{"compound": "CaHf3TiSe8", "space_group": "R-3m", "method": "r²SCAN+rVV10", "Hf quadrupolar coupling magnitude [MHz]": 518, "highest nuclear quadrupole resonance frequency of hafnium [MHz]": 111, "electric field gradient V_zz at Ti [×10²¹ V/m²]": 2.64, "Ti quadrupolar asymmetry parameter η_Q": 0.39, "Ti quadrupolar coupling magnitude [MHz]": 15.8, "highest nuclear quadrupole resonance frequency of titanium [MHz]": 3.33}
{"compound": "orthorhombic ZnScGe", "space_group": "Pnma", "method": "DFT (r2SCAN)", "Zn quadrupolar coupling magnitude [MHz]": 7.12, "highest nuclear quadrupole resonance frequency of zinc [MHz]": 2.12, "electric field gradient V_zz at Ge [×10²¹ V/m²]": 8.17, "Ge quadrupolar asymmetry parameter η_Q": 0.24, "Ge quadrupolar coupling magnitude [MHz]": 38.7, "highest nuclear quadrupole resonance frequency of germanium [MHz]": 6.42}
{"compound": "LaCu2Zn10", "space_group": "Fmmm", "method": "DFT (r2SCAN)", "Cu quadrupolar coupling magnitude [MHz]": 8.04, "highest nuclear quadrupole resonance frequency of copper [MHz]": 4.17}
{"compound": "tetragonal ZnV2Ti2", "space_group": "I4/mmm", "method": "DFT (r2SCAN)", "V quadrupolar coupling magnitude [MHz]": 2.59, "highest nuclear quadrupole resonance frequency of vanadium [MHz]": 0.552, "electric field gradient V_zz at Zn [×10²¹ V/m²]": -1.42, "Zn quadrupolar asymmetry parameter η_Q": 0.23, "Zn quadrupolar coupling magnitude [MHz]": 4.19, "highest nuclear quadrupole resonance frequency of zinc [MHz]": 1.24}
{"compound": "tetragonal Zn7CuLa2", "space_group": "P-4m2", "method": "DFT (r2SCAN)", "Cu quadrupolar coupling magnitude [MHz]": 25.3, "highest nuclear quadrupole resonance frequency of copper [MHz]": 12.6}
{"compound": "monoclinic Li2MnAsO7C", "space_group": "P2_1/m", "method": "r²SCAN+U", "As quadrupolar coupling magnitude [MHz]": 18.5, "highest nuclear quadrupole resonance frequency of arsenic [MHz]": 10.2}
{"compound": "rhombohedral Sc6SbO12", "space_group": "R-3", "method": "DFT (r2SCAN)", "Sb quadrupolar coupling magnitude [MHz]": 76.9, "highest nuclear quadrupole resonance frequency of antimony [MHz]": 23.1}
{"compound": "orthorhombic AlGa2IrSc3Ge2", "space_group": "Amm2", "method": "DFT (r2SCAN)", "Al quadrupolar coupling magnitude [MHz]": 11.8, "highest nuclear quadrupole resonance frequency of aluminum [MHz]": 3.42, "electric field gradient V_zz at Ge [×10²¹ V/m²]": -7.19, "Ge quadrupolar asymmetry parameter η_Q": 0.48, "Ge quadrupolar coupling magnitude [MHz]": 34.1, "highest nuclear quadrupole resonance frequency of germanium [MHz]": 5.57}
{"compound": "rhombohedral Ni3ZnO7", "space_group": "R-3", "method": "r²SCAN+U", "Ni quadrupolar coupling magnitude [MHz]": 5.40, "highest nuclear quadrupole resonance frequency of nickel [MHz]": 2.82}
{"compound": "monoclinic TlKRb2F6", "space_group": "P2_1/c", "method": "DFT (r2SCAN)", "K quadrupolar coupling magnitude [MHz]": 0.599, "highest nuclear quadrupole resonance frequency of potassium [MHz]": 0.325, "electric field gradient V_zz at Tl [×10²¹ V/m²]": 1.61, "Tl quadrupolar asymmetry parameter η_Q": 0.86}
{"compound": "monoclinic C10H10Cl2N2O4", "space_group": "P2_1/c", "method": "r²SCAN+rVV10", "Cl quadrupolar coupling magnitude [MHz]": 68.8, "highest nuclear quadrupole resonance frequency of chlorine [MHz]": 34.4}
{"compound": "Eu2ZnSi2O7", "space_group": "P-421m", "method": "DFT (r2SCAN)", "Zn quadrupolar coupling magnitude [MHz]": 10.8, "highest nuclear quadrupole resonance frequency of zinc [MHz]": 3.25, "electric field gradient V_zz at Si [×10²¹ V/m²]": 3.50, "Si quadrupolar asymmetry parameter η_Q": 0.81}
{"compound": "trigonal ScTlGeCl6", "space_group": "P312", "method": "r²SCAN+rVV10", "Cl quadrupolar coupling magnitude [MHz]": 12.7, "highest nuclear quadrupole resonance frequency of chlorine [MHz]": 6.50}
{"compound": "monoclinic RbRuS2O8", "space_group": "C2/m", "method": "DFT (r2SCAN)", "Ru quadrupolar coupling magnitude [MHz]": 183, "highest nuclear quadrupole resonance frequency of ruthenium [MHz]": 51.3, "electric field gradient V_zz at S [×10²¹ V/m²]": -2.56, "S quadrupolar asymmetry parameter η_Q": 0.10, "S quadrupolar coupling magnitude [MHz]": 4.30, "highest nuclear quadrupole resonance frequency of sulfur [MHz]": 2.15}
{"compound": "NiInSn3", "space_group": "C2/m", "method": "DFT (r2SCAN)", "In quadrupolar coupling magnitude [MHz]": 218, "highest nuclear quadrupole resonance frequency of indium [MHz]": 34.1}
{"compound": "tetragonal AlOF", "space_group": "P4_12_12", "method": "DFT (r2SCAN)", "O quadrupolar coupling magnitude [MHz]": 3.43, "highest nuclear quadrupole resonance frequency of oxygen [MHz]": 1.02, "electric field gradient V_zz at F [×10²¹ V/m²]": -5.89, "F quadrupolar asymmetry parameter η_Q": 0.80}
{"compound": "BaMg4Ag2", "space_group": "P42/mnm", "method": "DFT (r2SCAN)", "Mg quadrupolar coupling magnitude [MHz]": 4.44, "highest nuclear quadrupole resonance frequency of magnesium [MHz]": 1.29, "electric field gradient V_zz at Ag [×10²¹ V/m²]": 9.32, "Ag quadrupolar asymmetry parameter η_Q": 0.08}
{"compound": "tetragonal In2Pd2Mg", "space_group": "P4/mbm", "method": "DFT (r2SCAN)", "Pd quadrupolar coupling magnitude [MHz]": 53.7, "highest nuclear quadrupole resonance frequency of palladium [MHz]": 14.7, "electric field gradient V_zz at In [×10²¹ V/m²]": 6.55, "In quadrupolar asymmetry parameter η_Q": 0.53, "In quadrupolar coupling magnitude [MHz]": 122, "highest nuclear quadrupole resonance frequency of indium [MHz]": 19.9}
{"compound": "tetragonal RuMnTaTi", "space_group": "P4mm", "method": "DFT (r2SCAN)", "Ta quadrupolar coupling magnitude [MHz]": 131, "highest nuclear quadrupole resonance frequency of tantalum [MHz]": 28.0, "electric field gradient V_zz at Mn [×10²¹ V/m²]": 0.45, "Mn quadrupolar asymmetry parameter η_Q": 0.00, "Mn quadrupolar coupling magnitude [MHz]": 3.62, "highest nuclear quadrupole resonance frequency of manganese [MHz]": 1.09}
{"compound": "CaCoC", "space_group": "P21/c", "method": "DFT (r2SCAN)", "Co quadrupolar coupling magnitude [MHz]": 52.4, "highest nuclear quadrupole resonance frequency of cobalt [MHz]": 10.1, "electric field gradient V_zz at C [×10²¹ V/m²]": 3.14, "C quadrupolar asymmetry parameter η_Q": 0.78}
{"compound": "monoclinic MnAg3Br6Cl2", "space_group": "C2/m", "method": "r²SCAN+U+rVV10", "Cl quadrupolar coupling magnitude [MHz]": 38.6, "highest nuclear quadrupole resonance frequency of chlorine [MHz]": 20.0}
{"compound": "CrMn2AlC", "space_group": "P4/mmm", "method": "DFT (r2SCAN)", "Mn quadrupolar coupling magnitude [MHz]": 80.3, "highest nuclear quadrupole resonance frequency of manganese [MHz]": 23.8, "electric field gradient V_zz at Al [×10²¹ V/m²]": -0.76, "Al quadrupolar asymmetry parameter η_Q": 0.49, "Al quadrupolar coupling magnitude [MHz]": 2.69, "highest nuclear quadrupole resonance frequency of aluminum [MHz]": 0.774}
{"compound": "tetragonal InPdLa2", "space_group": "P4/mmm", "method": "DFT (r2SCAN)", "Pd quadrupolar coupling magnitude [MHz]": 19.8, "highest nuclear quadrupole resonance frequency of palladium [MHz]": 5.95, "electric field gradient V_zz at In [×10²¹ V/m²]": -11.3, "In quadrupolar asymmetry parameter η_Q": 0.00, "In quadrupolar coupling magnitude [MHz]": 210, "highest nuclear quadrupole resonance frequency of indium [MHz]": 35.0}
{"compound": "tetragonal VLaON", "space_group": "P4/nmm", "method": "DFT (r2SCAN)", "V quadrupolar coupling magnitude [MHz]": 12.5, "highest nuclear quadrupole resonance frequency of vanadium [MHz]": 2.68, "electric field gradient V_zz at O [×10²¹ V/m²]": 1.49, "O quadrupolar asymmetry parameter η_Q": 0.00, "O quadrupolar coupling magnitude [MHz]": 0.923, "highest nuclear quadrupole resonance frequency of oxygen [MHz]": 0.277}
{"compound": "monoclinic Mn2NiSr8N8", "space_group": "C2/m", "method": "DFT (r2SCAN)", "Mn quadrupolar coupling magnitude [MHz]": 12.2, "highest nuclear quadrupole resonance frequency of manganese [MHz]": 3.63}
{"compound": "monoclinic TiCu3CsSe4", "space_group": "P2_1/m", "method": "r²SCAN+rVV10", "Ti quadrupolar coupling magnitude [MHz]": 5.10, "highest nuclear quadrupole resonance frequency of titanium [MHz]": 1.09}
{"compound": "orthorhombic GaPdCa", "space_group": "Pbcm", "method": "DFT (r2SCAN)", "Pd quadrupolar coupling magnitude [MHz]": 149, "highest nuclear quadrupole resonance frequency of palladium [MHz]": 44.2, "electric field gradient V_zz at Ga [×10²¹ V/m²]": -6.74, "Ga quadrupolar asymmetry parameter η_Q": 0.10, "Ga quadrupolar coupling magnitude [MHz]": 27.9, "highest nuclear quadrupole resonance frequency of gallium [MHz]": 14.0}
{"compound": "CsBePaS4", "space_group": "P21/m", "method": "r²SCAN+rVV10", "Be quadrupolar coupling magnitude [MHz]": 0.160, "highest nuclear quadrupole resonance frequency of beryllium [MHz]": 0.090, "electric field gradient V_zz at Pa [×10²¹ V/m²]": 40.5, "Pa quadrupolar asymmetry parameter η_Q": 0.85}
{"compound": "Co2Ni2Ga", "space_group": "R-3m", "method": "DFT (r2SCAN)", "Ni quadrupolar coupling magnitude [MHz]": 9.15, "highest nuclear quadrupole resonance frequency of nickel [MHz]": 4.57, "electric field gradient V_zz at Ga [×10²¹ V/m²]": 1.09, "Ga quadrupolar asymmetry parameter η_Q": 0.00, "Ga quadrupolar coupling magnitude [MHz]": 4.52, "highest nuclear quadrupole resonance frequency of gallium [MHz]": 2.26}
{"compound": "tetragonal Sc2La2CSb2", "space_group": "I4/mmm", "method": "DFT (r2SCAN)", "Sb quadrupolar coupling magnitude [MHz]": 38.1, "highest nuclear quadrupole resonance frequency of antimony [MHz]": 11.4}
{"compound": "tetragonal RuCrO4", "space_group": "I4_1md", "method": "r²SCAN+U", "Ru quadrupolar coupling magnitude [MHz]": 33.2, "highest nuclear quadrupole resonance frequency of ruthenium [MHz]": 9.76}
{"compound": "monoclinic Na2TiB2O6", "space_group": "C2/m", "method": "DFT (r2SCAN)", "Ti quadrupolar coupling magnitude [MHz]": 13.2, "highest nuclear quadrupole resonance frequency of titanium [MHz]": 2.82, "electric field gradient V_zz at B [×10²¹ V/m²]": 2.69, "B quadrupolar asymmetry parameter η_Q": 0.00, "B quadrupolar coupling magnitude [MHz]": 2.64, "highest nuclear quadrupole resonance frequency of boron [MHz]": 1.32}